DFT results

DFT-r2SCAN gives Na2 O10 Te2 U1 (#12) a nearest neighbours (Te–O) of 1.80 Å, a nearest neighbours (U–O) of 1.81 Å and a nearest neighbours (Na–O) of 2.33 Å.
r2SCAN+rVV10 predicts that hexagonal BaBr2 (P-62m) has a nearest neighbours (Ba–Br) of 3.20 Å.
DFT-r2SCAN predicts that Ba1 Bi1 N1 O5 (#8) has a nearest neighbours (N–O) of 1.25 Å, a nearest neighbours (Bi–O) of 2.18 Å and a nearest neighbours (Ba–O) of 2.65 Å.
DFT-r2SCAN gives Ba2 Bi1 O6 Sb1 (#225) a nearest neighbours (Sb–O) of 1.99 Å, a nearest neighbours (Bi–O) of 2.30 Å and a nearest neighbours (Ba–O) of 3.04 Å.
DFT-r2SCAN predicts that Li2ZnGeS4 (Pc) has a nearest neighbours (Ge–S) of 2.22 Å, a nearest neighbours (Zn–S) of 2.32 Å and a nearest neighbours (Li–S) of 2.39 Å.
r2SCAN+U predicts that Ba3 Fe2 O8 (#12) has a nearest neighbours (Fe–O) of 1.71 Å and a nearest neighbours (Ba–O) of 2.61 Å.
r2SCAN+U predicts that Ce1 Li1 O2 (#14) has a nearest neighbours (Li–O) of 1.91 Å and a nearest neighbours (Ce–O) of 2.39 Å.
DFT-r2SCAN gives ullmannite-type BiIrTe a nearest neighbours (Ir–Te) of 2.68 Å and a nearest neighbours (Bi–Ir) of 2.75 Å.
r2SCAN+rVV10 gives PbTe2 (Pa-3) a nearest neighbours (Te–Te) of 2.76 Å and a nearest neighbours (Pb–Te) of 3.25 Å.
r2SCAN+rVV10 gives Ag3VSeS3 (R3m) a nearest neighbours (V–S) of 2.23 Å, a nearest neighbours (V–Se) of 2.41 Å and a nearest neighbours (Ag–S) of 2.46 Å.
DFT-r2SCAN gives C3 La2 Ni5 (#127) a nearest neighbours (C–C) of 1.36 Å, a nearest neighbours (Ni–C) of 1.86 Å and a nearest neighbours (La–C) of 2.85 Å.
r2SCAN+U+rVV10 gives F12 Mn1 Sb2 (#2) a nearest neighbours (Sb–F) of 1.85 Å and a nearest neighbours (Mn–F) of 2.12 Å.
DFT-r2SCAN predicts that Ba3 In2 O5 Se1 (#123) has a nearest neighbours (In–O) of 2.07 Å, a nearest neighbours (Ba–O) of 2.71 Å and a nearest neighbours (Ba–Se) of 3.49 Å.
DFT-r2SCAN gives As3 Rb1 Zn4 (#123) a nearest neighbours (Zn–As) of 2.49 Å and a nearest neighbours (Rb–As) of 3.67 Å.
DFT-r2SCAN predicts that B1 Ba1 Li1 O3 (#14) has a nearest neighbours (B–O) of 1.37 Å, a nearest neighbours (Li–O) of 1.96 Å and a nearest neighbours (Ba–O) of 2.71 Å.
r2SCAN+rVV10 gives Br4 Nb1 O1 Tl1 (#5) a nearest neighbours (Nb–O) of 1.77 Å, a nearest neighbours (Nb–Br) of 2.55 Å and a nearest neighbours (Tl–Br) of 3.31 Å.
r2SCAN+U gives O4 Sn1 V1 (#109) a nearest neighbours (V–O) of 1.92 Å and a nearest neighbours (Sn–O) of 2.02 Å.
r2SCAN+U predicts that Cr1 F6 Li2 (#14) has a nearest neighbours (Cr–F) of 1.81 Å and a nearest neighbours (Li–F) of 1.95 Å.
r2SCAN+U gives NaZr2VF11 (C2/m) a nearest neighbours (Zr–F) of 1.96 Å, a nearest neighbours (V–F) of 2.07 Å and a nearest neighbours (Na–F) of 2.20 Å.
DFT-r2SCAN predicts that Bi5 La3 O12 (#217) has a nearest neighbours (Bi–O) of 2.07 Å and a nearest neighbours (La–O) of 2.40 Å.
DFT-r2SCAN gives Bi1 Cr1 F1 O4 (#12) a nearest neighbours (Cr–O) of 1.60 Å and a nearest neighbours (Bi–F) of 2.20 Å.
r2SCAN+U gives Ba2 Fe1 O6 Sb1 (#225) a nearest neighbours (Sb–O) of 2.00 Å, a nearest neighbours (Fe–O) of 2.05 Å and a nearest neighbours (Ba–O) of 2.87 Å.
DFT-r2SCAN predicts that Ag2 Se1 (#62) has a nearest neighbours (Ag–Se) of 2.66 Å.
r2SCAN+rVV10 predicts that Ca2 S5 Sb2 (#14) has a nearest neighbours (Sb–S) of 2.44 Å and a nearest neighbours (Ca–S) of 2.78 Å.